Calculated properties

[r2SCAN on HSE06 geometries] c-In2O3, nearest-neighbor Hf_In–O_i pair, charge 0, spin 1/2, on the In site with 6 O at a mean 2.19 Å, about C1 symmetry, nucleus: O with 1 Hf at 2.01 Å, 1 O at 2.09 Å and 1 In at 2.10 Å, part of the defect and with the most spin (remark: this charge is never the stable one; in a test radical the isotropic part was over 25% off the all-electron value): ¹⁷O isotropic hyperfine coupling constant = -80.0 MHz, electron–nuclear dipolar coupling constant T for ¹⁷O (A∥ = A_iso + 2T) = -88.4 MHz
[RPBE on r2SCAN geometries] RhAl [#221], point defect Nb_Rh: magnetic moment on the Nb atom = 0 Bohr magnetons
[rev-vdW-DF2] unpassivated tetragonal W2N(001) slab with the β-Mo2N structure, ordered monolayer of the amine C4H11N (R-NH2 → RNH2*, R = butyl), 5.46 molecules per nm², 1 per cell (remark: not checked against measurements): substrate work function before coating = 4.23 eV
[RPBE] near-interface Si dangling-bond defect backed by one Si and two O in SiO2 on Si(110), 1.4 Å into the amorphous SiO2 from interface 1, total charge 0, reaction: Si• + NH3 → Si-NH2 + H (remark: one path at one site in one model; the bonds that change differ from those named; the released atom ends up bonded, not free; only one step of a longer route, starting from an intermediate; not checked against measurements): transition-state energy, ETS, with the bare neutral dangling bond and NH3 in the gas phase as the energy zero = 1.08 eV
[r2SCAN+rVV10] Ru(0001), with a quarter layer of O in hcp hollows (2×2), band of the antisymmetric Ti-O stretch of O bonded to three Ru and Ti (mixed with the Ru-O stretch of O bonded to three Ru and Ti; symmetric Ti-N stretch of N bonded to two C and Ti; one mode per cell) at the reacting site after the step Ti(NMe2)4 → Ti(NMe2)3* + NMe2*, 1.0 nm² cell (remark: the product may have lower forms): average interatomic distance in the bonds that stretch = 1.965 Å, bond-projected interatomic force constant in Cartesian coordinates = 7.6 eV/Å², relative weight of the specified vibration in the band = 31 %
[DFT-r2SCAN] monoclinic HfO2 [P21/c], interstitial W, net spin 0 μB at charge 0 and 1 μB at charge -1 (remark: the spin is unsure; a lower electronic state was found; the host also self-traps holes; such energies were too low in their lab check): Eem^vert (h⁺ capture, initial q = -1) = 3.25 eV
[HSE06 on r2SCAN geometries] amorphous In-Zn-O with In:Zn = 1:2, O atom (bonded to 4 Zn; 3.61 Å from the defect) at interstitial H (charge -1; as H on metal; nearest metals Zn at 1.7 Å, Zn at 2.0 Å, In at 2.0 Å, In at 2.8 Å and Zn at 3.3 Å) (remark: such values missed their lab check; a learned potential made the glass; it may ionize in a larger cell; usually not the lowest form at this charge): ¹⁷O QCC (C_Q) = 3.00 MHz
[HSE06 on r2SCAN geometries] amorphous Ga-Zn-O with Ga:Zn = 1:2, O atom (bonded to 2 Ga and 1 Zn; to 2 Ga and 2 Zn without the defect; 3.08 Å from the defect) at an O vacancy (charge +2; the missing O was bonded to 1 Ga and 2 Zn; nearest metals Ga at 1.9 Å, Zn at 2.6 Å, Zn at 3.0 Å, Ga at 3.0 Å and Zn at 3.6 Å) (remark: such values missed their lab check; a learned potential made the glass): ¹⁷O QCC (C_Q) = 5.68 MHz